crystal, case, method, remark, minimum incident He ion energy to reach the recoil threshold [eV], minimum incident Ne ion energy to reach the recoil threshold [eV], minimum incident Ar ion energy to reach the recoil threshold [eV], minimum incident Kr ion energy to reach the recoil threshold [eV], minimum incident Xe ion energy to reach the recoil threshold [eV], electron beam energy at the knock-on threshold [keV]
"initially bare Mo(100), then modified (added S: 10.1 per nm²)", "recoil ejection of Mo from the surface, kick along the outward normal to the Mo atom, which has 9 Mo-Mo and 4 Mo-S bonds to the surface and lies 1.56 Å below the highest atom, 0.79 nm² cell at 0 K", r²SCAN molecular dynamics, "this method missed its lab check on differences between elements' cohesive energies; it probably has to squeeze past another atom; from the kinematics of one elastic head-on hit from behind, so not a sputtering threshold", 70.3, 18.8, 13.0, 10.9, 11.1, 352
"amorphous HfO2 with 6.7 OH per nm², then with OH replaced by Cl at 1.7 per nm²", "recoil ejection of Hf from the surface, outward kick perpendicular to the surface on the Hf atom (6 Hf-O plus 1 Hf-Cl surface bonds, 3.57 Å below the top atom), 1.19 nm² supercell at 0 K", r²SCAN molecular dynamics, "not checked against measurements; may be off, as the trajectory didn't conserve energy well; may be lower, as a weaker kick's trajectory was cut short; it passes close to another atom; a learned potential made the glass; from the kinematics of one elastic head-on hit from behind, so not a sputtering threshold", 144, 33.8, 20.7, 14.2, 12.6, 624
clean W(110) + 14.2 H/nm², "recoil ejection of H from the surface, momentum imparted along the outward normal to the topmost atom, H, held to the surface by 3 H-W bonds, 0.85 nm² surface cell at 0 K", r²SCAN molecular dynamics, "this method missed its lab check on differences between elements' cohesive energies; from the kinematics of one elastic head-on hit from behind, so not a sputtering threshold", 4.99, 17.7, 33.4, 68.3, 106, 1.47
GaAs(110) slab whose top Ga atoms each carry one OH and whose top As atoms each carry one H, "recoil ejection of H from the surface, PKA: outermost H with 1 H–O bond to the surface, direction: outward normal, cell: 1.35 nm², temperature: 0 K", r²SCAN molecular dynamics, "not checked against measurements; a weaker kick sends it skimming sideways, and might free it in the end; from the kinematics of one elastic head-on hit from behind, so not a sputtering threshold", 9.38, 33.3, 62.8, 128, 199, 2.76
"initially bare Ru(10-10), then modified (added O: 2.2 per nm²)", "recoil ejection of O from the surface, kick along the outward normal to the O atom, which has 3 O-Ru bonds to the surface and is outermost, 0.92 nm² cell at 0 K", r²SCAN molecular dynamics, "this method missed its lab check on differences between elements' cohesive energies; from the kinematics of one elastic head-on hit from behind, so not a sputtering threshold", 9.61, 6.23, 7.53, 11.4, 15.9, 43.0
clean Cu(110) + 11.2 S/nm², "recoil ejection of S from the surface, momentum imparted along the outward normal to the topmost atom, S, held to the surface by 4 S-Cu bonds, 0.72 nm² surface cell at 0 K", r²SCAN molecular dynamics, "this method missed its lab check on differences between elements' cohesive energies; from the kinematics of one elastic head-on hit from behind, so not a sputtering threshold", 15.7, 6.54, 6.28, 7.75, 9.84, 83.8
"H-terminated Si0.5Ge0.5(100)-(2×1), one H per dimer atom, with Cl replacing H at 0.8 nm⁻²", "recoil ejection of Cl from the surface, PKA: outermost Cl with 1 Cl–Si bond to the surface, direction: outward normal, cell: 1.22 nm², temperature: 0 K", r²SCAN molecular dynamics, "not checked against measurements; from the kinematics of one elastic head-on hit from behind, so not a sputtering threshold", 13.4, 5.27, 4.89, 5.83, 7.27, 73.4
"reconstructed a-Al2O3 surface with OH, further modified with 0.9 HF per nm²", "recoil ejection of F from the surface, T = 0 K, cell area A = 1.11 nm², outward recoil ⊥ surface, F bound to 1 surface Al, height −0.72 Å relative to the topmost atom", r²SCAN molecular dynamics, "not checked against measurements; the fragment may still share charge with the slab where its flight was stopped; a learned potential made the glass; from the kinematics of one elastic head-on hit from behind, so not a sputtering threshold", 14.8, 8.55, 9.77, 14.2, 19.3, 69.2